## CdSnS3 (R3m), +1.5% uniaxial strain along [1-100]
PBE+D3(BJ) results
average DOS within approximately ±0.2 eV of the Fermi level: 0.227 states/eV per atom
strain-induced change in total energy: 0.582 meV/atom
σ_uniaxial (tensile > 0): 0.686 GPa

## InAlNSb (Cm)
PBE results
volume per atom: 20.4 Å3/atom

## Sn6PAs3 (#166), on the lattice of Cd6PAs3
PBE+D3(BJ) results
remark: doubtful
average DOS within approximately ±0.2 eV of the Fermi level: 0.353 states/eV per atom

## K2LaScTe4 (#12)
PBEsol results
volume per atom: 34.5 Å3/atom

## Ba3N (#193)
PBEsol results
remark: doubtful
heat of formation: -0.44 eV atom⁻¹

## Sc4GaN5 (#166)
MACE-MPA-0 (machine-learned potential) results
volume per atom: 11.1 Å3/atom

## Na2NbBiO6 (#148)
PBEsol results
effective mass of electrons: 0.52 m_0

## MnP-type iron(III) phosphide, +3% biaxial strain in the (010) plane, other dimensions held
PBEsol results
remark: doubtful
average DOS within approximately ±0.2 eV of the Fermi level: 0.202 states/eV per atom